r²SCAN+D3(BJ) gives a 2D slab of ordered HfS0.5Se1.5 (P-3m1) (1-layer) a formation enthalpy of -1.56 eV per atom.
MACE-MPA-0 (machine-learned potential) gives Ti2HfCN2 (I4/mmm) a lowest zone-centre optic mode frequency (negative when imaginary) of 167.8 1/cm.